Simulation summary

We ran r2SCAN + spin-orbit coupling on NiCr2S4 (#227) and found that its spin magnetization is 0.40 T.